DFT (r2SCAN) predicts that V3CrMn4 in P4/mmm has an interband ε2 at 0.5 eV of 37, an interband ε2 at 0.75 eV of 16, an interband ε2 at 1 eV of 12, an interband ε2 at 1.25 eV of 17, an interband ε2 at 1.5 eV of 22 and an interband ε2 at 2 eV of 18.